Computed values

r2SCAN shifted to the HSE06 gap gives double perovskite Ba2ErSbO6 a direct absorption edge (α = 10 μm⁻¹) of 6.75 eV, a direct-transition absorption coefficient α(589 nm) of 0.00 per μm and a theoretical maximum power conversion efficiency of a 0.5 μm thick solar cell from direct absorption of 0.0 %.
r2SCAN+rVV10 shifted to the HSE06 gap gives Rb2LiCmCl6 [Fm-3m] a direct absorption edge (α = 10 μm⁻¹) of 6.55 eV, a direct-transition absorption coefficient α(589 nm) of 0.00 per μm and a theoretical maximum power conversion efficiency of a 0.5 μm thick solar cell from direct absorption of 0.0 %.
r2SCAN shifted to the HSE06 gap gives pyrochlore Tb2Ti2O7 a direct absorption edge (α = 10 μm⁻¹) of 4.74 eV, a direct-transition absorption coefficient α(589 nm) of 0.00 per μm and a theoretical maximum power conversion efficiency of a 0.5 μm thick solar cell from direct absorption of 0.0 %.
r2SCAN shifted to the HSE06 gap predicts that Cs2NiFe(CN)6 [Fm-3m, cubic] has a direct absorption edge (α = 10 μm⁻¹) of 7.28 eV, a direct-transition absorption coefficient α(589 nm) of 0.00 per μm and a theoretical maximum power conversion efficiency of a 0.5 μm thick solar cell from direct absorption of 0.0 %.
r2SCAN shifted to the HSE06 gap gives LiCu3ZrS4 [P-43m, cubic] a direct absorption edge (α = 10 μm⁻¹) of 3.75 eV, a direct-transition absorption coefficient α(589 nm) of 0.00 per μm and a theoretical maximum power conversion efficiency of a 0.5 μm thick solar cell from direct absorption of 2.4 %.
r2SCAN shifted to the HSE06 gap gives elpasolite Cs2NaBiF6 [Fm-3m] a direct absorption edge (α = 10 μm⁻¹) of 6.69 eV, a direct-transition absorption coefficient α(589 nm) of 0.00 per μm and a theoretical maximum power conversion efficiency of a 0.5 μm thick solar cell from direct absorption of 0.0 %.
r2SCAN+U shifted to the HSE06 gap predicts that V2Si2O7 [Fd-3m, cubic] has a direct absorption edge (α = 10 μm⁻¹) of 5.14 eV, a direct-transition absorption coefficient α(589 nm) of 0.00 per μm and a theoretical maximum power conversion efficiency of a 0.5 μm thick solar cell from direct absorption of 0.2 %.
r2SCAN shifted to the HSE06 gap gives CaO a direct absorption edge (α = 10 μm⁻¹) of 5.87 eV, a direct-transition absorption coefficient α(589 nm) of 0.00 per μm and a theoretical maximum power conversion efficiency of a 0.5 μm thick solar cell from direct absorption of 0.0 %.
r2SCAN+rVV10 shifted to the HSE06 gap predicts that BiSbOS2 [P4/nmm, tetragonal] has a direct absorption edge (α = 10 μm⁻¹) of 0.72 eV, a direct-transition absorption coefficient α(589 nm) of 62 per μm and a theoretical maximum power conversion efficiency of a 0.5 μm thick solar cell from direct absorption of 13.9 %.
r2SCAN shifted to the HSE06 gap predicts that K3AlF6 [Fm-3m] has a direct absorption edge (α = 10 μm⁻¹) of 9.75 eV, a direct-transition absorption coefficient α(589 nm) of 0.00 per μm and a theoretical maximum power conversion efficiency of a 0.5 μm thick solar cell from direct absorption of 0.0 %.
r2SCAN shifted to the HSE06 gap predicts that Ba2LuNpO6 [Fm-3m, cubic] has a direct absorption edge (α = 10 μm⁻¹) of 5.28 eV, a direct-transition absorption coefficient α(589 nm) of 0.00 per μm and a theoretical maximum power conversion efficiency of a 0.5 μm thick solar cell from direct absorption of 1.2 %.
r2SCAN+U shifted to the HSE06 gap predicts that Mn3Cr2Ge3O12 garnet has a direct absorption edge (α = 10 μm⁻¹) of 4.83 eV, a direct-transition absorption coefficient α(589 nm) of 0.00 per μm and a theoretical maximum power conversion efficiency of a 0.5 μm thick solar cell from direct absorption of 0.0 %.